- TlGeSbO₄ in P2₁/m: r2SCAN+rVV10 nearest-neighbour bond length d(Ge–O) 1.70 Å, nearest-neighbour bond length d(Sb–O) 1.98 Å, nearest-neighbour bond length d(Tl–O) 2.57 Å
- Fr4Ca3Br10 in I4/mmm: r2SCAN+rVV10 nearest-neighbour bond length d(Ca–Br) 2.83 Å, nearest-neighbour bond length d(Fr–Br) 3.64 Å
- Ba₂SrNbO₆ in P2₁/c: r²SCAN nearest-neighbour bond length d(Nb–O) 1.99 Å, nearest-neighbour bond length d(Sr–O) 2.44 Å, nearest-neighbour bond length d(Ba–O) 2.68 Å
- RbNaAgP in P2₁/m: r2SCAN+rVV10 nearest-neighbour bond length d(Ag–P) 2.45 Å, nearest-neighbour bond length d(Na–P) 2.88 Å, nearest-neighbour bond length d(Rb–P) 3.36 Å
- K₃Mg₂Cl₆F in I4/mmm: r2SCAN+rVV10 nearest-neighbour bond length d(Mg–F) 1.92 Å, nearest-neighbour bond length d(Mg–Cl) 2.49 Å, nearest-neighbour bond length d(K–Cl) 3.04 Å
- Sr₂Pd₄As₃ in I4̄m2: r²SCAN nearest-neighbour bond length d(Pd–As) 2.42 Å, nearest-neighbour bond length d(Sr–As) 3.26 Å
- Na₃Tl₃PuBr₈ in R3̄m: r2SCAN+rVV10 nearest-neighbour bond length d(Na–Br) 2.94 Å, nearest-neighbour bond length d(Pu–Br) 2.99 Å, nearest-neighbour bond length d(Tl–Br) 3.32 Å
- Sr₂Au₆Ga₃ in R3̄c: r²SCAN nearest-neighbour bond length d(Au–Ga) 2.60 Å, nearest-neighbour bond length d(Sr–Au) 3.26 Å